Simulation summary

| crystal | space group | case | method | result |
|---|---|---|---|---|
| Br1 I5 Na1 Rb2 Rh1 | Cm | - | DFT-PBEsol | atomic volume 39.1 Å3/atom |
| Br1 I2 La1 | Cmcm | -1.5% (010) biaxial strain | r2SCAN+D3(BJ) | calculated smallest direct gap 2.683 eV |